Task: estimate the r2SCAN meta-GGA result for Al1 Au1 Ca1 in Pnma.
Answer: V/N 21 A^3/atom